Calculated properties

1. Sn2AuAg (space group P-3m1, #164): r²SCAN bulk resistivity × MFP, directional mean 11.18 10⁻¹⁶ Ω m², product of resistivity and electron mean free path in the ab plane 9.985 10⁻¹⁶ Ω m², c-axis resistivity scaling figure of merit (ρ_0λ) 14.68 10⁻¹⁶ Ω m², Poisson's ratio (Voigt–Reuss–Hill average) 0.367, polycrystalline longitudinal elastic wave velocity v_l 3.200 km/s, isotropic aggregate V_S 1.465 km/s
2. delafossite AgInO2 (space group R-3m), +1% biaxial strain in the (0001) plane: PBEsol stiffness matrix element C33 307.2 GPa, stiffness matrix element C44 11.92 GPa, energy difference ΔE with respect to the unstrained lattice 1.391 meV per atom, average in-plane stress (tensile positive) 1.881 GPa, Poisson's ratio (Voigt–Reuss–Hill average) 0.378
3. antifluorite Mg2Ge (space group Fm-3m, #225): SCAN lowest Γ-point phonon frequency excluding acoustic modes (imaginary reported as negative) 218.9 cm^-1
4. hexagonal-diamond Ge (space group P6_3/mmc, #194), relaxed from the hexagonal diamond structure: PBEsol G_H 46.32 GPa, modulus of elasticity (Hill average) 112.8 GPa, stiffness matrix element C11 133.7 GPa, stiffness matrix element C12 37.86 GPa, stiffness matrix element C13 24.82 GPa, stiffness matrix element C33 155.7 GPa; vs measured: Ge (Fd-3m): shear modulus 54.5 GPa (isotropic aggregate from single-crystal elastic data), Young's modulus 131.6 GPa (isotropic aggregate from single-crystal elastic data)
5. Cu2RhPt (space group P4mm): PBE atomic volume 13.5 Å3/atom
6. pyrite-type FeTe2: PBEsol polycrystalline longitudinal elastic wave velocity v_l 5.175 km/s, isotropic aggregate V_S 3.196 km/s, Debye temperature from elastic constants 389.0 K
7. antifluorite Rb2S, P = 4 GPa: LDA lowest Γ-point phonon frequency excluding acoustic modes (imaginary reported as negative) 104.8 cm^-1, average electronic part of the relative permittivity 3.542, direction-averaged n(0) 1.882, extraordinary minus ordinary refractive index 0.000
8. zinc-blende SiGe (space group F-43m, #216), (001)-plane biaxial strain: -0.5%: PBEsol m_h* (harmonic average over directions) 0.149 m_0, G_H 57.68 GPa, modulus of elasticity (Hill average) 140.6 GPa, energy difference ΔE with respect to the unstrained lattice 0.519 meV per atom, average in-plane stress (tensile positive) -0.736 GPa
9. Na4H3I (space group Pm-3m, #221): PBE average electronic part of the relative permittivity 3.230, direction-averaged n(0) 1.797, extraordinary minus ordinary refractive index 0.000
10. AlTi2N MAX phase: WC electronic density of states near the Fermi level (within about 0.2 eV) 0.461 states/eV per atom
11. ZnMgSe2 (space group P3m1, #156): LDA atomic volume 23.3 Å3/atom
12. Ga (space group Cmce, #64), sheared by +3.6% between the [010] and [001] axes: PBE electronic density of states near the Fermi level (within about 0.2 eV) 0.225 states/eV per atom, Fermi-surface average of v_F 7.430 10⁵ m/s, energy difference ΔE with respect to the unstrained lattice 2.710 meV per atom, shear stress τ 1.187 GPa